Computed values

At the r2SCAN level, Si0.5Ge0.5 on (110) Si with Zn substitution for either Ge or Si at the interface (1.19×10¹⁴ per cm²) (remark: the alloy is an ordered stand-in) shows an energy change on moving the impurity from the main interface site to a substitutional site in the silicon interior of 0.43 eV, an energy change on moving the impurity from the main interface site to a lattice site in the fifth silicon atomic layer of 0.43 eV, an E_rel (substitutional, Si atomic layer 3, main interface site = 0) of 0.40 eV, an energy change on moving the impurity from the main interface site to a substitutional site in the first silicon atomic layer of 0.23 eV, a relative energy when substituting for Ge in the first Si0.5Ge0.5 atomic layer (main interface site = 0) of 0.11 eV and a relative energy when substituting for Si in the first Si0.5Ge0.5 atomic layer (main interface site = 0) of 0.13 eV.
At the r2SCAN level, Be_Ge or Be_Si at the Si0.5Ge0.5/Ge(001) heterointerface (1.55×10¹⁴ per cm²) (remark: the alloy is an ordered stand-in) shows an energy change on moving the impurity from the main interface site to a substitutional site in the germanium interior of -0.07 eV, an energy for Ge-site substitution in the sixth atomic plane of Ge with respect to the main interfacial site of -0.05 eV, an E_rel (substitutional, Ge atomic layer 3, main interface site = 0) of 0.00 eV, a substitutional impurity energy in the second atomic plane of germanium, referenced to the principal interface site of 0.04 eV, an energy change on moving the impurity from the main interface site to a substitutional site in the first germanium atomic layer of 0.18 eV and a relative energy when substituting for Si in the first Si0.5Ge0.5 atomic layer (main interface site = 0) of 0.20 eV.
According to HSE06, NiSi(001)/Si(001) interface with Pd substituted for Ni (1.12×10¹⁴ per cm²) (remark: the contact is strongly strained; an idealized interface; the same calculation in r2SCAN failed its lab check) has a ΔE vs. main interface site (Ni site, NiSi atomic layer 4) of 0.00 eV and an E(Ni site, bulk NiSi) − E(main interface site) of 0.37 eV.
According to r2SCAN, Si substituting for Ga at the Pd(001)/GaAs(001) interface (1.56×10¹⁴ per cm²) (remark: a lone dopant may differ; an idealized interface; this method failed its lab check on Si and Ge) has an E(Ga site, bulk GaAs) − E(main interface site) of 1.79 eV, a dopant energy when replacing gallium in the seventh atomic layer on the GaAs side, referenced to the principal interface site of 1.50 eV, an energy on the Ga site in the third GaAs atomic layer relative to the main interface site of 0.88 eV and a relative energy when substituting for Ga in the first GaAs atomic layer (main interface site = 0) of 0.00 eV.
According to HSE06, C49-TiSi2(010)/Si(001):Sn_Si, interface site (1.69×10¹⁴ per cm²) (remark: the contact is strongly strained; an idealized interface; the same calculation in r2SCAN failed its lab check) has an energy change on moving the impurity from the main interface site to a substitutional site in the silicon interior of 0.30 eV, an E_rel (substitutional, Si atomic layer 3, main interface site = 0) of 0.11 eV, an energy change on moving the impurity from the main interface site to a substitutional site in the first silicon atomic layer of 0.00 eV, an E(X_Si, first atomic layer of C49-TiSi2) − E(X, main interface site) of 0.05 eV and an impurity energy on the silicon sublattice deep inside C49-TiSi2, measured from the main interface site of 1.54 eV.
According to r2SCAN, NiGe(212)/Ge(001) interface with C substituted for Ge (1.55×10¹⁴ per cm²) (remark: another sort of site lies lower; the contact is strongly strained; a lone dopant may differ; an idealized interface; this method failed its lab check) has an energy change on moving the impurity from the main interface site to a substitutional site in the germanium interior of 0.55 eV, an energy at the substitutional site in the seventh Ge atomic layer relative to the main interface site of 0.46 eV, an E_rel (substitutional, Ge atomic layer 3, main interface site = 0) of 0.26 eV, an energy change on moving the impurity from the main interface site to a substitutional site in the first germanium atomic layer of 0.46 eV, a solute energy relative to the main interface site (substituted for Ge, second atomic layer on the NiGe side) of 0.00 eV and an E(Ge site, bulk NiGe) − E(main interface site) of 0.89 eV.
According to HSE06, substitutional Se on the N site at the Pd(001)/GaN(0001) interface (1.42×10¹⁴ per cm²) (remark: a lone dopant may differ; an idealized interface; the same calculation in r2SCAN failed its lab check on Si and Ge) has an E(N site, bulk GaN) − E(main interface site) of 2.59 eV, a ΔE vs. main interface site (N site, GaN atomic layer 4) of 1.42 eV and a solute energy relative to the main interface site (substituted for N, second atomic layer on the GaN side) of 0.00 eV.
At the r2SCAN level, Bi in place of Ge at the interface of GaAs on Ge(001) (1.55×10¹⁴ per cm²) shows an energy change on moving the impurity from the main interface site to a substitutional site in the germanium interior of 0.12 eV, an energy at the substitutional site in the seventh Ge atomic layer relative to the main interface site of 0.11 eV, an E_rel (substitutional, Ge atomic layer 3, main interface site = 0) of 0.07 eV, a substitutional impurity energy in the second atomic plane of germanium, referenced to the principal interface site of 0.09 eV and an energy change on moving the impurity from the main interface site to a substitutional site in the first germanium atomic layer of 0.00 eV.
According to r2SCAN, TiN(001)/Si(001) interface with Pt substituted for Ti (1.35×10¹⁴ per cm²) (remark: the contact is strongly strained; an idealized interface; this method failed its lab check) has a ΔE(X_Ti, interface) vs. main interface site of 0.06 eV, a relative energy when substituting for Ti in the first TiN atomic layer (main interface site = 0) of 0.00 eV and an E(Ti site, bulk TiN) − E(main interface site) of 4.39 eV.
According to HSE06, interstitial Cl at the Ti5Si3(0001)/Si0.5Ge0.5(111) interface (1.88×10¹⁴ per cm²) (remark: the contact is strongly strained; a lone dopant may differ; an idealized interface; the same calculation in r2SCAN failed its lab check) has an interstitial energy in the Si0.5Ge0.5 interior with respect to the main interface site of 2.15 eV, an energy change on moving from the main interface site to an interstitial site in the interface of 0.00 eV and an interstitial energy in the Ti5Si3 interior with respect to the main interface site of -1.89 eV.
According to HSE06, S_Ge or S_Si substitutional defect at the Ti5Si3(0001)/Si0.5Ge0.5(111) interface (1.88×10¹⁴ per cm²) (remark: another sort of site lies lower; the contact is strongly strained; a lone dopant may differ; an idealized interface; the same calculation in r2SCAN failed its lab check) has an E(Ge site, bulk Si0.5Ge0.5) − E(main interface site) of 3.45 eV, an energy on the Ge site in the third Si0.5Ge0.5 atomic layer relative to the main interface site of 2.12 eV, a solute energy relative to the main interface site (substituted for Si, second atomic layer on the Ti5Si3 side) of 0.00 eV and an E(Si site, bulk Ti5Si3) − E(main interface site) of 1.58 eV.
At the HSE06 level, Si_Ge at the GaAs/Ge(110) heterointerface (1.46×10¹⁴ per cm²) shows an energy change on moving the impurity from the main interface site to a substitutional site in the germanium interior of 0.04 eV, a substitutional impurity energy in the second atomic plane of germanium, referenced to the principal interface site of 0.03 eV and an energy change on moving the impurity from the main interface site to a substitutional site in the first germanium atomic layer of 0.00 eV.
According to HSE06, Te_Ge or Te_Si substitutional defect at the PtSi(110)/Si0.5Ge0.5(111) interface (1.25×10¹⁴ per cm²) (remark: a nearly equal site gives another shift; a lone dopant may differ; an idealized interface; the same calculation in r2SCAN failed its lab check) has an E(Ge site, bulk Si0.5Ge0.5) − E(main interface site) of 2.03 eV, an energy on the Si site in the third Si0.5Ge0.5 atomic layer relative to the main interface site of 0.74 eV, a relative energy when substituting for Ge in the first Si0.5Ge0.5 atomic layer (main interface site = 0) of 0.00 eV, a solute energy relative to the main interface site (substituted for Si, second atomic layer on the PtSi side) of 0.07 eV and an E(Si site, bulk PtSi) − E(main interface site) of 2.61 eV.
At the r2SCAN level, interstitial Cl at the TiN(001)/Si(001) interface (1.35×10¹⁴ per cm²) (remark: the contact is strongly strained; a lone dopant may differ; an idealized interface; this method failed its lab check) shows a ΔE (interstitial in Si bulk minus main interface site) of 3.40 eV, an energy change on moving the impurity from the main interface site to a substitutional site in the first silicon atomic layer of -0.05 eV, an energy change on moving from the main interface site to an interstitial site in the interface of 0.00 eV and an interstitial energy in the TiN interior with respect to the main interface site of 10.39 eV.
According to HSE06, Er3Si5(11-21)/Si(001) interface with Se substituted for Si (1.69×10¹⁴ per cm²) (remark: another sort of site lies lower; a lone dopant may differ; an idealized interface; the same calculation in r2SCAN failed its lab check) has an energy change on moving the impurity from the main interface site to a substitutional site in the silicon interior of 2.76 eV, an E_rel (substitutional, Si atomic layer 3, main interface site = 0) of 1.84 eV, a relative energy when substituting for Si in the first Er3Si5 atomic layer (main interface site = 0) of 0.00 eV, an energy change on moving from the main interface site to an interstitial site in the interface of -0.12 eV and an E(Si site, bulk Er3Si5) − E(main interface site) of 0.16 eV.
According to HSE06, H as an interstitial at the interface of In0.25Ga0.75N on GaN(0001) (2.85×10¹⁴ per cm²) has an interstitial energy in the GaN interior with respect to the main interface site of 0.58 eV, an energy change on moving from the main interface site to an interstitial site in the interface of 0.00 eV and an interstitial energy in the In0.25Ga0.75N interior with respect to the main interface site of 0.04 eV.
According to HSE06, substitutional Tl on Ge or Si sites at the Ge/Si(001) interface (1.69×10¹⁴ per cm²) has an energy change on moving the impurity from the main interface site to a substitutional site in the silicon interior of 0.52 eV, a substitutional impurity energy in the second atomic plane of germanium, referenced to the principal interface site of 0.00 eV and an energy change on moving the impurity from the main interface site to a substitutional site in the germanium interior of -0.07 eV.
At the HSE06 level, W_Ti at the C54-TiSi2(111)/Si(001) interface (1.12×10¹⁴ per cm²) (remark: an idealized interface; the same calculation in r2SCAN failed its lab check) shows a relative energy of the substitutional impurity on the Ti site in the third atomic layer of C54-TiSi2, referenced to the main interface site of 0.00 eV and a −E_seg for a dopant on the Ti site in bulk C54-TiSi2, with E_seg = E(main interface site) − E(bulk) of 0.03 eV.
According to HSE06, O as an interstitial at the interface of NiSi(212) on Si(001) (1.69×10¹⁴ per cm²) (remark: another sort of site lies lower; the contact is strongly strained; an idealized interface; the same calculation in r2SCAN failed its lab check) has a ΔE (interstitial in Si bulk minus main interface site) of 0.74 eV, an energy change on moving from the main interface site to an interstitial site in the interface of 0.00 eV and an interstitial energy in the NiSi interior with respect to the main interface site of 3.21 eV.
According to r2SCAN, Fe in place of Ga or In at the interface of In0.25Ga0.75N on GaN(0001) (2.85×10¹⁴ per cm²) (remark: a nearly equal site gives another shift) has an E(Ga site, bulk In0.25Ga0.75N) − E(main interface site) of -0.02 eV.
According to r2SCAN, Si0.75Ge0.25 on (001) Si with Sn substitution for either Ge or Si at the interface (1.69×10¹⁴ per cm²) (remark: the alloy is an ordered stand-in) has a solute energy relative to the main interface site (substituted for Ge, second atomic layer on the Si0.75Ge0.25 side) of 0.01 eV and an E(Si site, bulk Si0.75Ge0.25) − E(main interface site) of 0.01 eV.
According to r2SCAN, substitutional Al on Ge or Si sites at the Ge/Si(110) interface (1.59×10¹⁴ per cm²) has an energy change on moving the impurity from the main interface site to a substitutional site in the silicon interior of 0.58 eV, an energy change on moving the impurity from the main interface site to a lattice site in the fifth silicon atomic layer of 0.56 eV, an E_rel (substitutional, Si atomic layer 3, main interface site = 0) of 0.50 eV, a substitutional impurity energy in the second atomic plane of silicon, referenced to the principal interface site of 0.46 eV, an energy change on moving the impurity from the main interface site to a substitutional site in the first silicon atomic layer of 0.32 eV and an energy change on moving the impurity from the main interface site to a substitutional site in the first germanium atomic layer of 0.12 eV.
At the r2SCAN level, WSi2(110)/Si(111) interface with Sn substituted for Si (1.95×10¹⁴ per cm²) (remark: the contact is strongly strained; an idealized interface; this method failed its lab check) shows an energy change on moving the impurity from the main interface site to a substitutional site in the silicon interior of 0.30 eV, an energy for Si-site substitution in the sixth atomic plane of Si with respect to the main interfacial site of 0.28 eV, an E_rel (substitutional, Si atomic layer 3, main interface site = 0) of 0.18 eV, a substitutional impurity energy in the second atomic plane of silicon, referenced to the principal interface site of 0.00 eV, an energy change on moving the impurity from the main interface site to a substitutional site in the first silicon atomic layer of 0.09 eV and an E(Si site, bulk WSi2) − E(main interface site) of 2.45 eV.
According to r2SCAN, Se replacing P at the interface between In0.5Al0.5P and the In0.5Ga0.5P(001) substrate (1.55×10¹⁴ per cm²) has an E(P site, bulk In0.5Ga0.5P) − E(main interface site) of -0.04 eV, a dopant energy when replacing phosphorus in the seventh atomic layer on the In0.5Ga0.5P side, referenced to the principal interface site of -0.03 eV, an energy on the P site in the third In0.5Ga0.5P atomic layer relative to the main interface site of 0.00 eV, a relative energy when substituting for P in the first In0.5Ga0.5P atomic layer (main interface site = 0) of 0.01 eV, a solute energy relative to the main interface site (substituted for P, second atomic layer on the In0.5Al0.5P side) of 0.04 eV and an E(P site, bulk In0.5Al0.5P) − E(main interface site) of 0.04 eV.
According to r2SCAN, La in place of Ti at the interface of TiSi(101) on Si(001) (1.69×10¹⁴ per cm²) (remark: another sort of site lies lower; an idealized interface; this method failed its lab check) has a relative energy when substituting for Si in the first TiSi atomic layer (main interface site = 0) of -0.51 eV, a relative energy when substituting for Ti in the first TiSi atomic layer (main interface site = 0) of 0.00 eV and an E(Ti site, bulk TiSi) − E(main interface site) of 1.38 eV.
According to HSE06, Cu as an interstitial at the interface of GaP on Si(001) (1.69×10¹⁴ per cm²) has a ΔE (interstitial in Si bulk minus main interface site) of -0.01 eV, an energy change on moving from the main interface site to an interstitial site in the interface of 0.00 eV, an energy change on moving the impurity from the main interface site to a substitutional site in the first silicon atomic layer of 0.35 eV and an interstitial energy in the GaP interior with respect to the main interface site of 0.68 eV.
At the HSE06 level, H as an interstitial at the interface of Al(001) on GaAs(001), ending in As (1.56×10¹⁴ per cm²) (remark: an idealized interface; the same calculation in r2SCAN failed its lab check on Si and Ge) shows an interstitial energy in the GaAs interior with respect to the main interface site of 1.88 eV, an energy change on moving from the main interface site to an interstitial site in the interface of 0.00 eV and a ΔE (interstitial in Al bulk minus main interface site) of 0.62 eV.
At the r2SCAN level, Ti5Si3(10-11)/Si(001) interface with S substituted for Si (1.69×10¹⁴ per cm²) (remark: another sort of site lies lower; the contact is strongly strained; a lone dopant may differ; an idealized interface; this method failed its lab check) shows a ΔE(X_Ti, interface) vs. main interface site of 0.14 eV, an E(Si site, bulk Ti5Si3) − E(main interface site) of 0.22 eV and an interstitial energy in the Ti5Si3 interior with respect to the main interface site of -1.41 eV.
At the r2SCAN level, the hydrogen interstitial defect at the interface formed by Si0.5Ge0.5 on the (111) face of silicon (1.95×10¹⁴ per cm²) (remark: the alloy is an ordered stand-in) shows a ΔE (interstitial in Si bulk minus main interface site) of -0.01 eV, an energy change on moving from the main interface site to an interstitial site in the interface of 0.00 eV and an interstitial energy in the Si0.5Ge0.5 interior with respect to the main interface site of 0.02 eV.
At the r2SCAN level, B substituting for Si at the NiSi2(001)/Si(001) interface (1.69×10¹⁴ per cm²) (remark: a nearly equal site gives another shift; an idealized interface; this method failed its lab check) shows an energy change on moving the impurity from the main interface site to a substitutional site in the silicon interior of 0.62 eV, an energy at the substitutional site in the seventh Si atomic layer relative to the main interface site of 0.44 eV, an E_rel (substitutional, Si atomic layer 3, main interface site = 0) of 0.07 eV, a substitutional impurity energy in the second atomic plane of silicon, referenced to the principal interface site of 0.00 eV, an energy change on moving the impurity from the main interface site to a substitutional site in the first silicon atomic layer of 0.28 eV and an E(Si site, bulk NiSi2) − E(main interface site) of 1.03 eV.
At the HSE06 level, Si0.5Ge0.5 on (110) Si with P substitution for either Ge or Si at the interface (1.19×10¹⁴ per cm²) (remark: the alloy is an ordered stand-in) shows an energy change on moving the impurity from the main interface site to a substitutional site in the silicon interior of 0.00 eV, an E_rel (substitutional, Si atomic layer 3, main interface site = 0) of 0.01 eV, a substitutional impurity energy in the second atomic plane of silicon, referenced to the principal interface site of 0.00 eV and an E(Ge site, bulk Si0.5Ge0.5) − E(main interface site) of 0.01 eV.
At the HSE06 level, S in place of As at the interface of Au(001) on GaAs(001) (1.56×10¹⁴ per cm²) (remark: a lone dopant may differ; an idealized interface; the same calculation in r2SCAN failed its lab check on Si and Ge) shows an E(As site, bulk GaAs) − E(main interface site) of 0.97 eV, a ΔE vs. main interface site (As site, GaAs atomic layer 4) of 0.29 eV and a solute energy relative to the main interface site (substituted for As, second atomic layer on the GaAs side) of 0.00 eV.